Computed values

crystal	case	functional	remark	relative energy of the transition state (zero: separated neutral site and H2O gas molecule) [eV]
O vacancy near the interface of amorphous SiO2 on monolayer MoS2	4.5 Å into the amorphous SiO2 from interface 1, total charge 0, reaction: Si-Si + H2O → Si-OH + H-Si	HSE06+D3(BJ)	one path at one site in one model; may include a change elsewhere in the stack; not checked against measurements	1.63
regular Hf–O bond, near-interface, HfO2 on Ge(001)	1.8 Å into the amorphous HfO2 from interface 1, the upper (001) face of Ge against HfO2, total charge 0, reaction: among the atoms of Hf-O + H2O, a step that breaks Ge-Ge, O-Hf, O-Hf, Hf-O and O-H and forms Ge-O, Hf-O, Hf-O and O-H	RPBE	one path at one site in one model; a more direct path may be much lower; an end point may not be fully relaxed; r2SCAN's zero-point terms may not suit the hybrids; not checked against measurements	1.87